DFT results

Q: What does PBEsol give for MgNa$_2$H$_4$ in I4/mmm (remark: doubtful)?
A: The orientationally averaged effective hole mass (harmonic average) is 0.959 m0.

Q: What does r2SCAN+D3(BJ)-ATM give for TaLa$_2$NaS$_4$O$_2$ in P1?
A: The orientationally averaged effective hole mass (harmonic average) is 0.863 m0.

Q: What does LDA give for CaICl in C2/m?
A: The orientationally averaged effective hole mass (harmonic average) is 0.900 m0, the Voigt–Reuss–Hill shear modulus is 7.51 GPa, the Hill-averaged Young's modulus is 19.88 GPa, the max. Γ phonon freq. (computed cell) is 274.5 1/cm and the Poisson's ratio (Voigt–Reuss–Hill average) is 0.324.

Task: estimate the WC result for AlGa$_3$Zn$_2$O$_8$ in R$\bar{3}$m.
Answer: orientationally averaged effective hole mass (harmonic average) 1.841 m0

Q: What does PBEsol give for InSbS$_4$ in C2/m (remark: doubtful)?
A: The orientationally averaged effective hole mass (harmonic average) is 0.832 m0.

Q: What does mBEEF give for Pd$_2$CsH in Fd$\bar{3}$m (remark: doubtful)?
A: The orientationally averaged effective hole mass (harmonic average) is 0.744 m0.

Q: What does TASK give for InYSiGeO$_7$ in P1?
A: The orientationally averaged effective hole mass (harmonic average) is 2.376 m0.

Q: What does r2SCAN give for Ga$_3$Sc$_4$N$_7$ in R$\bar{3}$m?
A: The orientationally averaged effective hole mass (harmonic average) is 0.591 m0.

Q: What does r2SCAN+D3(BJ) give for ZrCu$_2$Cl$_6$ in R3 (remark: doubtful)?
A: The orientationally averaged effective hole mass (harmonic average) is 2.352 m0.

Task: estimate the rVV10 result for GaSbSe$_4$ in P$\bar{4}$2c.
Answer: orientationally averaged effective hole mass (harmonic average) 0.507 m0, Voigt–Reuss–Hill shear modulus 5.03 GPa, Hill-averaged Young's modulus 13.54 GPa, elastic tensor component C$_{11}$ 39.89 GPa and elastic tensor component C$_{12}$ 0.03 GPa

Task: estimate the LDA result for SiBiTe3 in P-31m.
Answer: orientationally averaged effective hole mass (harmonic average) 0.283 m0, Voigt–Reuss–Hill shear modulus 14.13 GPa, Hill-averaged Young's modulus 36.00 GPa, elastic tensor component C$_{11}$ 65.35 GPa and elastic tensor component C$_{12}$ 22.61 GPa

Q: What does GFN1-xTB (tight binding) give for SnSi$_4$C$_5$ in I$\bar{4}$m2?
A: The orientationally averaged effective hole mass (harmonic average) is 0.795 m0, the Voigt–Reuss–Hill shear modulus is 119.7 GPa, the Hill-averaged Young's modulus is 298.4 GPa, the elastic tensor component C$_{11}$ is 409.0 GPa and the elastic tensor component C$_{12}$ is 57.39 GPa.